Calculated properties

HSE06 ΔSCF on r2SCAN+rVV10 geometries gives a surface Al atom (bonded to 5 O; 1.4 Å below the adsorbate-free surface's top heavy atom) beside intact adsorbed MoOCl4 on hydroxylated α-Al2O3(0001), with 15.3 bridging OH per nm² (coverage 0.73 per nm²) (remark: its lab check passed, but had no case like this; a bond of the surface opens) a core-level Al 2p3/2 binding-energy shift (relative to the substrate's own line) of 0.48 eV.